Computed values

compound, system, method, remark, result
α-cristobalite SiO2(101) with a single-silanol surface concentration of 4.9 × 10¹⁴ cm⁻², "reaction O-ZnMe* + NH3 → O-Zn(NH2)* + CH4 (co-reactant's ligand exchange; following O-H* + ZnMe2 → O-ZnMe* + CH4; the grafted Zn is bonded to one O of the surface), slab area 1.63 nm² per cell", HSE06-D3(BJ)//r²SCAN+rVV10 with a ωB97M-V cluster correction, r2SCAN+rVV10 missed its lab check on barriers, "activation energy from the adsorbed state 1.17 eV; ΔETS (vs. separated reactants) 0.24 eV; reverse reaction barrier, measured from an intermediate 1.49 eV; effective barrier with desorption included (largest climb from any state to a later one along the reaction path) 1.17 eV"
T-phase (P42/nmc) HfO2 (100) film with 8 layers of metal ions and vacuum on both sides, "orientation given for a 3.6 × 3.6 × 5.2 Å bulk cell, 2×1 slab cell, adsorbate-free", r²SCAN+rVV10, not checked against measurements; it may have no barrier to the lower form; only metastable, average M–O_2c bond length at the lower-vacuum-level surface 2.05 Å; average Bader charge of 2-fold cation-coordinated oxygen at the lower-vacuum-level surface -1.26 e; average M–O_3c bond length at the lower-vacuum-level surface 2.15 Å; average Bader charge of 3-fold cation-coordinated oxygen at the lower-vacuum-level surface -1.31 e